At the r²SCAN level, phosphorus at the Σ5 (210)[001] symmetric tilt grain boundary in bcc molybdenum (substitutional at the most open Mo site, one solute per 0.89 nm²) (remark: this method missed its lab check) shows a segregation energy relative to a substitutional site in bulk Mo (negative = favorable segregation) of -0.27 eV.
According to r²SCAN, Cl at the Mo(110)/TiN(111) coincidence interface with N-terminated TiN (one solute per 0.98 nm² of interface, lattice-matched at 14:13 surface cells with a 0.8° twist, mismatch strain of 0.2% and -2.7% taken up by TiN) (remark: not checked against measurements; an idealized interface, with no sites tried inside the TiN) has a ΔE_seg for the most stable segregation site, bulk Mo substitutional reference (negative = attractive) of -1.74 eV.